DFT results

crystal; symmetry; method; elastic constant C44 [GPa]; Poisson's ratio (Hill average); longitudinal speed of sound in a polycrystal [km/s]; transverse speed of sound in a polycrystal [km/s]; elastic Debye temperature [K]
PdIrZr6; I4/mmm; PET-OMat-S (machine-learned potential); 61.92; 0.327; 4.532; 2.300; 280.0